Simulation summary

Ir3Rh3Pt2Al8 (space group C2/m, No. 12) | MS1 (remark: doubtful: it includes the strain energy of another functional's geometry) | E − E(Fmm2 order, 57% unlike pairs): -4.423 meV per atom